Calculated properties

We ran r2SCAN+rVV10 on CaLaCuTeSe₂ in Cmcm and found that its mean electron mass is 0.78 electron masses.

We ran r2SCAN on La2Ir3ZnGe4 in P-4m2 and found that its energy of formation is -0.76 eV per atom.